Hf3Au2CuAl3 (space group P31m)
functional: GGA-PBEsol
mean density of states in a window of roughly ±0.4 eV centred on EF: 0.481 states/eV per atom

NiSb2 (space group Pa-3)
functional: HSE06
mean density of states in a window of roughly ±0.4 eV centred on EF: 0.259 states/eV per atom

Y2Ni4SnGe3 (space group P-4m2), neutral Ge-on-Ni antisite (site 2 of 3), 30-atom cell
functional: HSE06
mean density of states in a window of roughly ±0.4 eV centred on EF: 0.339 states/eV per atom

La8RuIrPt2 (space group P2/m), neutral missing Pt atom, 24-atom supercell
functional: r2SCAN+SOC
mean density of states in a window of roughly ±0.4 eV centred on EF: 1.060 states/eV per atom

Sc4Ir2In (space group R-3m), Pd at the Ir position, sublattice concentration 1/8
functional: r²SCAN
mean density of states in a window of roughly ±0.4 eV centred on EF: 0.539 states/eV per atom

Sn2Si5C4Ge3 (space group Cm), P at the Ge position (next to 4 Si), 16.7% P substitution
functional: rev-vdW-DF2
mean density of states in a window of roughly ±0.4 eV centred on EF: 0.201 states/eV per atom

SrAg6Zn6 (space group C2/m), Al substituting for Zn (site 1 of 2), 1 in 12
functional: r²SCAN
mean density of states in a window of roughly ±0.4 eV centred on EF: 0.300 states/eV per atom

CaPd3Bi (space group Imma), neutral antisite Pd on the Bi sublattice, 30-atom supercell
functional: HSEsol
mean density of states in a window of roughly ±0.4 eV centred on EF: 0.343 states/eV per atom

GaAl6P3As4 (space group C2/m)
functional: HSE06
mean density of states in a window of roughly ±0.4 eV centred on EF: 0.304 states/eV per atom

Pt2Si3 (space group P63/mmc), Rh substituting for Pt, 6.25% Rh
functional: MN15-L
mean density of states in a window of roughly ±0.4 eV centred on EF: 0.251 states/eV per atom

Ti4Cu2O (space group Fd-3m), Fe at the Ti position (6-fold site), sublattice concentration 1/16
functional: GGA-PBEsol
mean density of states in a window of roughly ±0.4 eV centred on EF: 0.928 states/eV per atom
spin polarization around the Fermi energy: -4.79 %
M_tot per cell: 0.101 Bohr magnetons
largest local magnetic moment (spin contribution): 2.148 Bohr magnetons

Ba3Pd4Zn4 (space group I-42m)
functional: r2SCAN+D3(BJ)-ATM+SOC
mean density of states in a window of roughly ±0.4 eV centred on EF: 0.525 states/eV per atom